{"compound": "TaNbMo3", "space_group": "R3m", "system": "+2.4% uniaxial strain along [1-100]", "method": "PBE", "lattice constant a [Å]": 4.612, "lattice constant c [Å]": 13.88, "density [g/cm³]": 11.11, "mean distance to the nearest neighbour [Å]": 2.737, "shortest distance from Ta to its first shell of neighbours [Å]": 2.768, "longest distance from Ta to its first shell of neighbours [Å]": 3.233}